Computed values

Calculations on an isolated neutral Ti–Co atom pair (lowest electronic state found, relative to the separated-atom limit) with scalar-relativistic LDA (remark: not checked against measurements) yield a pair potential V(r) at r = 1.1 Å of 24.77 eV, a pair potential V(r) at r = 1.2 Å of 10.57 eV, a pair potential V(r) at r = 1.3 Å of 2.359 eV, a pair potential V(r) at r = 1.4 Å of -2.115 eV, a pair potential V(r) at r = 1.5 Å of -4.387 eV and a pair potential V(r) at r = 1.6 Å of -5.405 eV. With scalar-relativistic MP2, we obtain for an isolated neutral Sn–Re atom pair (lowest electronic state found, relative to the separated-atom limit) (remark: not checked against measurements; lacks spin-orbit coupling, which matters here) a pair potential V(r) at r = 1.1 Å of 188.7 eV, a pair potential V(r) at r = 1.2 Å of 123.5 eV, a pair potential V(r) at r = 1.3 Å of 81.17 eV, a pair potential V(r) at r = 1.4 Å of 53.66 eV, a pair potential V(r) at r = 1.5 Å of 35.14 eV and a pair potential V(r) at r = 1.6 Å of 23.25 eV. Calculations on an isolated pair of neutral Mn and Re atoms (lowest electronic state found, relative to the separate atoms) with scalar-relativistic LDA (remark: not checked against measurements; lacks spin-orbit coupling, which matters here) yield a pair potential V(r) at r = 1 Å of 122.6 eV, a pair potential V(r) at r = 1.1 Å of 69.81 eV, a pair potential V(r) at r = 1.2 Å of 38.26 eV, a pair potential V(r) at r = 1.3 Å of 19.40 eV, a pair potential V(r) at r = 1.4 Å of 8.440 eV and a pair potential V(r) at r = 1.5 Å of 2.278 eV. Calculations on an isolated neutral Cr–Ir atom pair (lowest electronic state found, relative to the separated-atom limit) with scalar-relativistic r²SCAN (remark: not checked against measurements; lacks spin-orbit coupling, which matters here) yield a pair potential V(r) at r = 1.6 Å of 2.041 eV, a pair potential V(r) at r = 1.8 Å of -1.504 eV and a pair potential V(r) at r = 2 Å of -2.264 eV.